Calculated properties

crystal	space group	system	theory	remark	result
bare, unpassivated (-111) surface of the monoclinic polymorph of ZrO$_{2}$	-	surface Zr atom (bonded to 6 O, and to O of the adsorbate; 1.0 Å below the adsorbate-free surface's top heavy atom; one of 2 alike) beside intact adsorbed hexafluoroacetylacetone (enol), adsorbed at a surface density of 0.75 × 10¹⁴ per cm²	r2SCAN on r2SCAN+rVV10 geometries	at best metastable, as a reacted form is lower	atoms-in-molecules (AIM) charge on Zr in the ground state 2.68 e; Bader atomic charge q(Zr) in the core-hole final state, hole charge counted 2.71 e; range of initial-state Zr 3d5/2 core-level shifts among like atoms (max − min) 0.16 eV
monoclinic ordered Hf$_{0.5}$Zr$_{0.5}$O$_{2}$	Pc, monoclinic	Al$_{Hf}$–H$_{i}$, polar orthorhombic phase, Hf and Zr in alternate (001) planes, charge -2, atom: Zr with 1 H at 1.97 Å and 7 O at 2.04 to 2.39 Å, 2.0 Å from the defect	r2SCAN	-	QTAIM atomic charge of Zr in the ground state 2.58 e; Δq$_{Bader}$(Zr) relative to the pristine bulk -0.09 e